Calculated properties

[r²SCAN+rVV10] HgAlS₂ (P2₁/c, no. 14): lowest optical phonon frequency at Γ = 33 cm⁻¹, highest phonon frequency at Γ with the non-analytical term correction = 511 cm⁻¹
[r²SCAN+rVV10] K3NaNi2Se4 (Pmm2): lowest optical phonon frequency at Γ = 26 cm⁻¹, highest phonon frequency at Γ with the non-analytical term correction = 294 cm⁻¹
[r²SCAN+rVV10] Ba₂GeP₂ (P2₁/c, no. 14): lowest optical phonon frequency at Γ = 57 cm⁻¹, highest phonon frequency at Γ with the non-analytical term correction = 392 cm⁻¹
[DFT-PBEsol] TlAg4Te3 (P4/mmm): lowest optical phonon frequency at Γ = 30 cm⁻¹, frequency of the highest optical mode at q = 0 neglecting LO–TO splitting = 143 cm⁻¹, Tl vibrational wavenumber (in phase with its own images) = 29 cm⁻¹
[r²SCAN+rVV10] K3Cu3P2 (R-3m): lowest optical phonon frequency at Γ = 85 cm⁻¹, highest phonon frequency at Γ with the non-analytical term correction = 389 cm⁻¹
[r²SCAN+rVV10] LiSnN (P6₃mc, no. 186): lowest optical phonon frequency at Γ = 26 cm⁻¹, highest phonon frequency at Γ with the non-analytical term correction = 557 cm⁻¹
[r²SCAN+rVV10] InPS₄ (Pc, no. 7): lowest optical phonon frequency at Γ = 59 cm⁻¹, highest phonon frequency at Γ with the non-analytical term correction = 586 cm⁻¹, average polar-mode frequency ⟨ω⟩ = 117 cm⁻¹
[r²SCAN+rVV10] MoSb₂O₆ (Pc, no. 7): lowest optical phonon frequency at Γ = 54 cm⁻¹, highest phonon frequency at Γ with the non-analytical term correction = 957 cm⁻¹
[r²SCAN+D4] tetragonal lanthanum oxide chloride: lowest optical phonon frequency at Γ = 118 cm⁻¹, highest phonon frequency at Γ with the non-analytical term correction = 539 cm⁻¹, lowest principal static relative permittivity = 10.81
[r²SCAN+rVV10] IrSi₃P₃ (Cm, no. 8): lowest optical phonon frequency at Γ = 197 cm⁻¹, highest phonon frequency at Γ with the non-analytical term correction = 564 cm⁻¹
[r²SCAN+rVV10] MgGa₂Te₄ (I-42m, no. 121): lowest optical phonon frequency at Γ = 58 cm⁻¹, highest phonon frequency at Γ with the non-analytical term correction = 273 cm⁻¹
[r²SCAN+rVV10] Rb2TiAs2 (Ibam): lowest optical phonon frequency at Γ = 57 cm⁻¹, highest phonon frequency at Γ with the non-analytical term correction = 374 cm⁻¹
[r²SCAN+rVV10] LiGeBr₃ (R-3, no. 148): lowest optical phonon frequency at Γ = 50 cm⁻¹, highest phonon frequency at Γ with the non-analytical term correction = 290 cm⁻¹, average polar-mode frequency ⟨ω⟩ = 115 cm⁻¹
[r²SCAN+rVV10] CuVO₃ (Fmmm, no. 69): lowest optical phonon frequency at Γ = 37 cm⁻¹, highest phonon frequency at Γ with the non-analytical term correction = 956 cm⁻¹
[r²SCAN+D4] YTeBr (Pmmn, no. 59): lowest optical phonon frequency at Γ = 50 cm⁻¹, highest phonon frequency at Γ with the non-analytical term correction = 219 cm⁻¹
[r²SCAN+rVV10] dibismuth triselenide (C2/m, no. 12): lowest optical phonon frequency at Γ = 39 cm⁻¹